Compound, Symmetry, Functional, Result, experiment
Cr3N2H, R-3m, DFT-PBE, shear modulus 197 GPa; Young's modulus 465 GPa, -
Na2Al3F11, Cmcm, r²SCAN+rVV10, density 2.98 g/cm³; energy above competing phases 58 meV/atom; cohesive energy 5.11 eV/atom, -
NiF3, R-3, spin-polarised G0W0@HSE06, margin from the conduction edge up to the lowest empty d level by G0W0 from HSE06 0.00 eV, -
coesite (SiO2), -, DFT-r2SCAN, density 2.90 g/cm³; energy above competing phases 14 meV/atom; cohesive energy 6.46 eV/atom, "density 2270 kg/m³ (α tridymite), cohesive energy 6.3685 eV per atom (coesite, 0 K)"
PtZnPb, Pnma, DFT-r2SCAN, net magnetic moment 0.0 μB/atom, -
MgBe4O5, I-4, DFT-r2SCAN, formation energy -2.9 eV/atom, -
N2IO6Br, P1, DFT-HSE06, calculated least direct gap 3.35 eV, -
CaCo4O5, Pbcn, r²SCANh, volume 13 Å³/atom, -
HoHO, F-43m, DFT-r2SCAN, density 8.43 g/cm³; energy above competing phases -31 meV/atom, -
HfGe2O6, P42/mnm, DFT-HSE06, calculated band gap 4.4 eV, -
AgTaCl7, C2/m, r²SCAN+rVV10, formation energy -1.3 eV/atom, -
TlAgCd2Se4, Cm, r²SCAN+rVV10, density 6.21 g/cm³; energy above competing phases 32 meV/atom; cohesive energy 2.82 eV/atom, -
PbF4, I41/a, DFT-HSE06, calculated band gap 3.6 eV, -
CuF3, I4/mcm, DFT-r2SCAN, volume 12 Å³/atom, -
BaMnFe3O7, Cc, DFT-HSE06, calculated band gap 2.9 eV, -
Cu3Au2O6, C2, DFT-r2SCAN, volume 13 Å³/atom, -